Computed values

When Au on Si's site next to Se on Si's site in diamond cubic Si (space group Fd-3m) (charge +2, spin 1/2, about Cs symmetry, nucleus: Au with 3 Si at 2.41 to 2.43 Å and 1 Se at 2.71 Å, part of the defect, 2.41 Å from the atom with the most spin) is calculated with HSE (remark: transition-metal guests' couplings missed their lab check), the principal ¹⁹⁷Au hyperfine value (smallest in size) is -7.72 MHz, the principal ¹⁹⁷Au hyperfine value (middle in size) is -63.3 MHz, the principal ¹⁹⁷Au hyperfine value (largest in size) is -68.0 MHz and the core-polarization part of the isotropic ¹⁹⁷Au hyperfine coupling is -2.27 MHz.